First-principles data

Formula & Space group & Case & Method & Remark & Result \\
\hline
barium lead titanium oxide Ba2PbTiO6 & Fm-3m & - & HSE06 hybrid DFT & - & calculated E_g 3.0 eV \\
Sm5Pt2In & I4/mcm & - & r2SCAN meta-GGA & - & ρ 9.55 g/cm³; E_compound − E_competing phases 5 meV atom⁻¹; DOS at the Fermi level 0.89 per eV per atom \\
cesium lanthanum sulfide Cs2La2S3 & R-3m & - & r2SCAN+rVV10 & - & average volume per atom 37 Å^3/atom \\
platinum gallium aluminum oxide PtGa5Al3O14 & P1 & - & r2SCAN meta-GGA & - & magnetic moment 0.0 Bohr magnetons per atom \\
KNiP3O9 & R3 & - & r2SCAN+U+rVV10 & the magnetic order is undecided & magnetic moment 0.1 Bohr magnetons per atom \\
In2P2Se3S5 & Cm & - & HSE06+D3 & - & magnetic moment 0.0 Bohr magnetons per atom \\
rubidium potassium tin oxide RbKSnO3 & C2/c & - & r2SCAN meta-GGA & - & average volume per atom 19 Å^3/atom \\
strontium ruthenium hydride Sr2RuH6 & Fm-3m & - & r2SCAN meta-GGA & - & magnetic moment 0.0 Bohr magnetons per atom \\
Co2As2TeSe & P2_1 & - & r2SCAN+rVV10 & - & ρ 7.87 g/cm³; E_compound − E_competing phases 46 meV atom⁻¹; E_coh per atom 3.82 eV per atom \\
CsHf2N3 & I4/mmm & - & r2SCAN meta-GGA & - & average volume per atom 16 Å^3/atom \\
As7P & R3m & - & r2SCAN+D4 & - & ρ 5.34 g/cm³; E_compound − E_competing phases 22 meV atom⁻¹; DOS at the Fermi level 0.11 per eV per atom \\
potassium hafnium niobium oxide K8HfNb7O24 & R3m & - & r2SCAN meta-GGA & the magnetic order is undecided & site magnetic moment (max.) 0.08 μ_B; net magnetization 0.02 T; absolute DOS spin polarization at E_F 56 %; energy change from FM to the most stable non-FM ordering 1 meV per magnetic atom \\
Nb2Si & P6222 & - & r2SCAN meta-GGA & - & average volume per atom 16 Å^3/atom \\
calcium magnesium tungsten oxide CaMgW2O8 & P-4n2 & - & PBE0 & - & calculated E_g 7.2 eV \\
titanium osmium iridium silicide Ti4Os7IrSi4 & P-43m & - & r2SCAN meta-GGA & - & ΔE_f -0.7 eV per atom \\
Sc4Zr2Ti3Al19 & Pmmm & interstitial H & r2SCAN meta-GGA & - & H binding energy (one added atom) 0.11 eV; partial atomic volume of a single added H atom 1.0 Å3; ΔM_tot of the cell on adding one H atom -1.45 μ_B \\